Simulation summary

## hydrogen-free a-SiOC containing 9 at.% carbon (Si42C10O64 cell), reaction Si-C + H2 → Si-H + H-C of one molecule with one Si-C bond, at one 2.05 Å bond picked for a low transition state, with the attacked Si bonded to 2 O and 2 C, and the leaving C to 4 Si at angles of 100°, 101° and 113° to the bond
PBE0-D3(BJ) on r²SCAN+rVV10 geometries results
remark: not checked against measurements; the glass is a bond-switching model
pre-reactive complex energy relative to the separated reactants (free molecule and empty glass): -0.14 eV

## Si27C18O45H54 model of porous organosilicate glass (SiCOH) with two methyls for every three silicon atoms, reaction Si-O + HCl → Si-Cl + H-O of one molecule with one Si-O bond, at one 1.63 Å bond picked for a low product, with the attacked Si bonded to 3 O and 1 C, and the leaving O to 2 Si at an angle of 151° to the bond
rev-vdW-DF2 on r²SCAN+rVV10 geometries results
remark: not checked against measurements; the glass is a bond-switching model
pre-reactive complex energy relative to the separated reactants (free molecule and empty glass): -0.34 eV

## a-SiCN:H with 39 at.% H (modeled as Si36N22C28H54), reaction Si-C + H2 → Si-H + H-C of one molecule with one Si-C bond, at one 1.89 Å bond picked as typical, with the attacked Si bonded to 1 N and 3 C, and the leaving C to 4 Si at angles of 89°, 104° and 132° to the bond
r²SCAN on r²SCAN+rVV10 geometries results
remark: not checked against measurements; the glass is a bond-switching model
pre-reactive complex energy relative to the separated reactants (free molecule and empty glass): 0.18 eV

## a-SiO2, reaction Si-O + HF → Si-F + H-O of one molecule with one Si-O bond, at one 1.63 Å bond picked for a low transition state, with the attacked Si bonded to 4 O, and the leaving O to 2 Si at an angle of 125° to the bond
PBE0-D3(BJ) on r²SCAN+rVV10 geometries results
remark: not checked against measurements; a learned potential made the glass
pre-reactive complex energy relative to the separated reactants (free molecule and empty glass): -0.32 eV

## P-doped silica glass (PSG, atomic P/Si = 1/8, Si32P4O74 supercell), reaction P-O + HF → P-F + H-O of one molecule with one P-O bond, at one 1.55 Å bond picked as typical, with the attacked P bonded to 4 O, and the leaving O to 1 P and 1 Si at an angle of 147° to the bond
rev-vdW-DF2 on r²SCAN+rVV10 geometries results
remark: not checked against measurements; the glass is a bond-switching model
pre-reactive complex energy relative to the separated reactants (free molecule and empty glass): -0.50 eV

## amorphous TiO2, reaction Ti-O + H2 → Ti-H + H-O of one molecule with one Ti-O bond, at one 1.87 Å bond picked for a low transition state, with the attacked Ti bonded to 5 O, and the leaving O to 3 Ti at angles of 101° and 124° to the bond
PBE0-D3(BJ) on r²SCAN+rVV10 geometries results
remark: not checked against measurements; a learned potential made the glass; other bonds change too; the search is unsure in glasses with a metal
pre-reactive complex energy relative to the separated reactants (free molecule and empty glass): 0.62 eV

## a-Al2O3, reaction Al-O + H2 → Al-H + H-O of one molecule with one Al-O bond, at one 1.78 Å bond picked as typical, with the attacked Al bonded to 5 O, and the leaving O to 3 Al at angles of 129° and 136° to the bond
rev-vdW-DF2 on r²SCAN+rVV10 geometries results
remark: not checked against measurements; a learned potential made the glass; the search is unsure in glasses with a metal
pre-reactive complex energy relative to the separated reactants (free molecule and empty glass): 0.31 eV

## amorphous organosilica (SiCOH) with a quarter of its siloxane linkages replaced by Si-CH2-Si (represented by Si32C16O48H32), reaction Si-O + HBr → Si-Br + H-O of one molecule with one Si-O bond, at one 1.62 Å bond picked as typical, with the attacked Si bonded to 4 O, and the leaving O to 2 Si at an angle of 136° to the bond
PBE0-D3(BJ) on r²SCAN+rVV10 geometries results
remark: not checked against measurements; the glass is a bond-switching model
pre-reactive complex energy relative to the separated reactants (free molecule and empty glass): 0.30 eV

## a-TiSi2O6, reaction Ti-O + H2O → Ti-OH + H-O of one molecule with one Ti-O bond, at one 1.75 Å bond picked for a low transition state, with the attacked Ti bonded to 4 O, and the leaving O to 2 Ti at an angle of 99° to the bond
r²SCAN+rVV10 results
remark: not checked against measurements; a learned potential made the glass; other bonds change too; the search is unsure in glasses with a metal; counted from a lower form of the glass
pre-reactive complex energy relative to the separated reactants (free molecule and empty glass): -1.36 eV

## a-Si2N2O, reaction Si-O + H2 → Si-H + H-O of one molecule with one Si-O bond, at one 1.63 Å bond picked for a low transition state, with the attacked Si bonded to 3 O and 1 N, and the leaving O to 2 Si at an angle of 120° to the bond
r²SCAN on r²SCAN+rVV10 geometries results
remark: not checked against measurements; a learned potential made the glass
pre-reactive complex energy relative to the separated reactants (free molecule and empty glass): 0.01 eV

## a-SiN:H with 20 at.% H (Si44N62H26 model), reaction Si-N + NH3 → Si-NH2 + H-N of one molecule with one Si-N bond, at one 1.71 Å bond picked as typical, with the attacked Si bonded to 4 N, and the leaving N to 3 Si at angles of 111° and 131° to the bond
PBE0-D3(BJ) on r²SCAN+rVV10 geometries results
remark: not checked against measurements; the glass is a bond-switching model
pre-reactive complex energy relative to the separated reactants (free molecule and empty glass): 0.89 eV

## a-Ta2O5, reaction Ta-O + H2O → Ta-OH + H-O of one molecule with one Ta-O bond, at one 2.06 Å bond picked for a low transition state, with the attacked Ta bonded to 5 O, and the leaving O to 2 Ta at an angle of 139° to the bond
r²SCAN+rVV10 results
remark: not checked against measurements; a learned potential made the glass; other bonds change too; the search is unsure in glasses with a metal
pre-reactive complex energy relative to the separated reactants (free molecule and empty glass): -0.84 eV

## a-Si:H with 10 at.% H (H12Si108 model), reaction Si-H + HF → Si-F + H2 of one molecule with one Si-H bond, at one 1.5 Å bond picked as typical, with the attacked Si bonded to H at 1.50, Si at 2.30, Si at 2.30 and Si at 2.36 Å, and the leaving H to 1 Si
PBE0-D3(BJ) on r²SCAN+rVV10 geometries results
remark: not checked against measurements; a learned potential made the glass; some cells of the glass have a lower form
pre-reactive complex energy relative to the separated reactants (free molecule and empty glass): -0.33 eV

## a-CaMgSi2O6, reaction Si-O + H2O → Si-OH + H-O of one molecule with one Si-O bond, at one 1.59 Å bond picked as typical, with the attacked Si bonded to 4 O, and the leaving O to 1 Si and 2 Ca at angles of 129° and 130° to the bond
r²SCAN on r²SCAN+rVV10 geometries results
remark: not checked against measurements; a learned potential made the glass; other bonds change too; the search is unsure in glasses with a metal
pre-reactive complex energy relative to the separated reactants (free molecule and empty glass): -0.73 eV

## amorphous SiO2 (OH/Si = 1/6, modeled as Si36O75H6), reaction Si-OH + H2 → Si-H + H2O of one molecule with one Si-OH bond, at one 1.62 Å bond picked for a low transition state, with the attacked Si bonded to 4 O, and the leaving O to 1 H and 1 Si at an angle of 114° to the bond
r²SCAN+rVV10 results
remark: not checked against measurements; the glass is a bond-switching model
pre-reactive complex energy relative to the separated reactants (free molecule and empty glass): -0.13 eV

## amorphous organosilicate dielectric (SiCOH) containing one -CH3 group per silicon atom (simulated as Si22C22O33H66), reaction Si-CH3 + H2O → Si-OH + CH4 of one molecule with one Si-CH3 bond, at one 1.85 Å bond picked for a low transition state, with the attacked Si bonded to 2 O and 2 C, and the leaving C to 3 H and 1 Si at angles of 111°, 111° and 113° to the bond
r²SCAN on r²SCAN+rVV10 geometries results
remark: not checked against measurements; the glass is a bond-switching model
pre-reactive complex energy relative to the separated reactants (free molecule and empty glass): -0.32 eV